[r²SCAN] cubic La4OSe3 (Pm-3m) (remark: doubtful: the cell and its end members may not have kept one structure): mixing energy relative to LaSe and LaO in the Fm-3m structure = 248.3 meV/atom